Calculated properties

crystal, symmetry, theory, result
Al3Cu2Ba, Cmcm, r2SCAN, states at the Fermi level 0.21 per eV per atom
Y3Sb2Se, Immm, r²SCAN+rVV10, volume 27.6 Å³/atom
TmOCl, R-3m, r²SCAN+rVV10, electron effective mass 1.30 m_e
SrAg2In, P63/mmc, r2SCAN, colour CIELAB (L*) 76; colour CIELAB (a*) 3; colour CIELAB (b*) -3; colour CIELAB (C*) 4
ScNiPd, C2/m, r2SCAN, elastic constant (C44) 53.9 GPa; elastic constant (C55) 38.2 GPa; elastic constant (C66) 65.0 GPa; elastic constant (C15) 32.9 GPa; elastic constant (C25) -13.0 GPa; elastic constant (C35) -20.0 GPa
Ca4GeN4, P21/c, HSE06, calculated least direct gap 2.46 eV; calculated band gap with spin-orbit coupling 2.46 eV
V2K4O5Se2, C2/m, r2SCAN, "electrons per atom (filled shells, K 3p) 6.0; band centre from the valence band top (filled shells, K 3p) -13.14 eV; electrons per atom (filled shells, V 3d) 3.1; band centre from the valence band top (filled shells, V 3d) -3.97 eV; electrons per atom (filled shells, O 2p) 4.8; band centre from the valence band top (filled shells, O 2p) -3.51 eV"
Gd2PbBr2, P-3m1, r²SCAN+rVV10, electron mass (in the ab plane) 0.27 m_e; electron mass (along c) 0.96 m_e
Rb2AgU3Se8, Cm, r²SCAN+rVV10, states at Fermi level with spin-orbit coupling 0.16 per eV per atom
C24H24B2O6, P-1, r²SCAN+rVV10, mean Bader basin volume (C) 9.8 Å³; mean Bader basin volume (H) 6.4 Å³; mean Bader basin volume (B) 2.4 Å³; mean Bader basin volume (O) 15.8 Å³
CuCaK2Cl5, Cmc21, r²SCAN+rVV10, "electrons per atom (filled shells, K 3p) 6.0; band centre from the valence band top (filled shells, K 3p) -13.56 eV; electrons per atom (filled shells, Cu 3d) 9.8; band centre from the valence band top (filled shells, Cu 3d) -0.80 eV; electrons per atom (filled shells, Cl 3p) 5.7; band centre from the valence band top (filled shells, Cl 3p) -3.88 eV"
Ga2CaSe2S2, Cccm, r2SCAN, gap slope with pressure -7.7 meV/GPa; calculated gap slope with log volume 0.29 eV; calculated least direct gap slope with log volume -0.01 eV; hydrostatic bulk modulus 37.6 GPa
K2HfTe3O12, R-3m, r²SCAN+SOC, valence spin splitting 0.00 meV; valence spin splitting coefficient α 0.00 eV Å; conduction spin splitting 0.00 meV; conduction spin splitting coefficient α 0.00 eV Å
Mo3Fe8Ru, P3m1, r2SCAN, calculated band gap 0.00 eV
Ga2Pt4MgY, R-3m, r2SCAN, mean Bader basin volume (Y) 14.8 Å³; mean Bader basin volume (Mg) 4.7 Å³; mean Bader basin volume (Pt) 22.9 Å³; mean Bader basin volume (Ga) 12.5 Å³
Pr4Si2O7Se3, I41/amd, r²SCAN shifted to the HSE06 gap, refractive index at 589 nm (across c) 2.38; refractive index at 589 nm (along c) 2.37
ZrCuAl, Imma, r2SCAN, formation energy -0.46 eV/atom
NiZrSc, Pnma, r2SCAN, bulk modulus 101 GPa
MoBiYO6, P-31c, r2SCAN, electron effective mass 0.86 m_e
FeSeBr7, Pc, HSE06, calculated band gap 2.75 eV
ZnY2Si, P21/m, r2SCAN, log moment slope with log volume -0.80; hydrostatic bulk modulus 75.9 GPa
Ga2InAg2, C2/m, r2SCAN, resistivity times mean free path along worst axis 16.1 ×10⁻¹⁶ Ω m²
C10H16B2N2O2, C2/c, r²SCAN+rVV10, mean Bader charge (C) 0.23 e; mean Bader charge (H) 0.03 e; mean Bader charge (B) 1.51 e; mean Bader charge (O) -1.39 e; mean Bader charge (N) -1.55 e
MoTi8Sb2, Immm, r2SCAN, magnetic moment 0.00 μB/atom